formula	case	functional	remark	relaxation volume in charge state +1 with the Fermi level at the valence band maximum [Å³]	relaxation volume at charge +1, Fermi level at the bottom of the conduction band [Å³]	formation energy shift per percent of tensile biaxial (001) strain, q = +1, at E_F = E_V [meV/%]	∂E_form/∂ε for [100] uniaxial loading with free lateral relaxation, tensile strain positive, charge +1, Fermi energy at the VBM [meV/%]
monoclinic hafnium dioxide	complex formed by a S atom occupying an O lattice site and a Lu atom occupying a Hf lattice site, in its lowest form at each charge	DD-r2SCAN	not checked against measurements	15.6	16.9	-270	-167